Simulation summary

When TiW3S6Se2 [R-3m] is calculated with DFT-HSE06 (remark: doubtful: it includes the strain energy of another functional's geometry), the enthalpy of formation is -0.6 eV per atom.

When Cd3 Mg2 S1 Se1 Te3 [C2221] is calculated with r2SCAN+D4 (remark: doubtful: it includes the strain energy of another functional's geometry), the enthalpy of formation is -0.8 eV per atom.

When Al5 Co2 Ir2 Ni1 [P-1] is calculated with DFT-r2SCAN, the enthalpy of formation is -0.7 eV per atom.

We ran BEEF-vdW on H1 I2 K1 [R-3m] and found that its enthalpy of formation is -0.9 eV per atom.

When Na1 S2 Sb1 [C2/c] is calculated with MACE-MPA-0 (machine-learned potential), the enthalpy of formation is -0.7 eV per atom.

When Ba1 P2 Ti1 [Cmcm] is calculated with AM05, the enthalpy of formation is -1.1 eV per atom.

When Pt5NiGeSi2 [I-4m2] is calculated with DFT-r2SCAN, the enthalpy of formation is -0.6 eV per atom.

We ran DFT-r2SCAN on Se5 Te1 Zn6 [P-3m1] and found that its enthalpy of formation is -0.5 eV per atom.

We ran rVV10 on C6 Cl8 O4 [P-1] and found that its enthalpy of formation is -0.5 eV per atom.

When Ru2Co3Si10 [R-3m] is calculated with AM05, the enthalpy of formation is -0.5 eV per atom.

We ran DFT-PBEsol on Ga1 Ru1 Zr4 [P4/mcc] and found that its enthalpy of formation is -0.4 eV per atom.

When Au7 Ni1 [I4/mmm] is calculated with SevenNet-0 (machine-learned potential) (remark: doubtful), the enthalpy of formation is 0.1 eV per atom.

We ran DFT-r2SCAN on Al5 As1 N3 P1 [R3m] and found that its enthalpy of formation is -0.9 eV per atom.

We ran LAK on In1 Sc2 Zr1 [P4/mmm] and found that its enthalpy of formation is -0.3 eV per atom.

When Al1 Ga2 N3 [Cm] (Cm order with 50% unlike pairs) is calculated with r2SCAN+rVV10 (remark: doubtful: it includes the strain energy of another functional's geometry), the enthalpy of formation is -1.1 eV per atom.

When Cd2 Mg1 Te4 Zn1 [P3m1] is calculated with PET-OMAD-S (machine-learned potential), the enthalpy of formation is -0.5 eV per atom.

When As1 Cu1 Se4 [C2/c] is calculated with DFT-HSE06 (remark: doubtful: it includes the strain energy of another functional's geometry), the enthalpy of formation is 0.1 eV per atom.

We ran DFT-PBEsol on Hf2NbFe4Ge4 [Immm] (spins ferromagnetic) and found that its enthalpy of formation is -0.4 eV per atom.

When Ga1 Na1 O8 W2 [P-3m1] is calculated with DFT (LDA), the enthalpy of formation is -2.3 eV per atom.

We ran DFT-HSE06 on Pd5 Ti3 [P4/mmm] (remark: doubtful: it includes the strain energy of another functional's geometry) and found that its enthalpy of formation is -0.8 eV per atom.

When Mo1 O6 Sc2 [I-42m] is calculated with DFT-r2SCAN, the enthalpy of formation is -3.1 eV per atom.

We ran MACE-MPA-0 (machine-learned potential) on Ge1 O8 S2 Sr1 [R-3m] and found that its enthalpy of formation is -1.8 eV per atom.

We ran DFT-PBEsol on Br2 Cl4 K1 Sb1 Zn1 [C2] and found that its enthalpy of formation is -1.2 eV per atom.

We ran DFT-PBEsol on SrMg2Sb2O8 [P-3] and found that its enthalpy of formation is -2.0 eV per atom.

We ran DFT-PBEsol on C1 N1 Si2 Ti4 [P-3m1] and found that its enthalpy of formation is -1.1 eV per atom.

We ran PET-OMat-S (machine-learned potential) on C1 Fe2 Sn1 W1 [P4/mmm] and found that its enthalpy of formation is 0.2 eV per atom.

When F1 Li1 Se1 Sr1 [P4/nmm] is calculated with DFT-r2SCAN, the enthalpy of formation is -2.8 eV per atom.

We ran DFT-r2SCAN on La6 O6 S2 Se1 [P-31m] and found that its enthalpy of formation is -3.5 eV per atom.

When Pt6 Sn1 Sr2 [C2/m] is calculated with DFT-PBEsol, the enthalpy of formation is -0.6 eV per atom.

When ordered Cd0.5Zn0.5Pd [Fm-3m] is calculated with SCAN, the enthalpy of formation is -0.5 eV per atom.

We ran r2SCAN+D3(BJ) on C12 Cl8 N4 O2 [C2/m] and found that its enthalpy of formation is 0.0 eV per atom.

When Hg5Mg2S7 [R-3m] is calculated with DFT-r2SCAN, the enthalpy of formation is -0.5 eV per atom.